Computed values

Q: What does PET-OMat-S (machine-learned potential) give for MnIrB4 (Pmm2)?
A: The ΔH<sub>f</sub> is -0.26 eV per atom.

Q: What does DFT (r2SCAN) give for wurtzite GaP (P63mc) (remark: doubtful: it includes the strain energy of another functional's geometry)?
A: The ΔH<sub>f</sub> is -0.49 eV per atom.
In the lab, GaP (cubic, F-43m) shows a formation enthalpy of -102 kJ/mol, or -0.529 eV/atom.

Q: What does DFT (r2SCAN) give for TaTiHfN<sub>3</sub> (P3m1) (remark: doubtful: it includes the strain energy of another functional's geometry)?
A: The ΔH<sub>f</sub> is -1.59 eV per atom.

Task: estimate the AM05 result for RuPdSi4 (R-3m) (remark: doubtful: it includes the strain energy of another functional's geometry).
Answer: ΔH<sub>f</sub> -0.36 eV per atom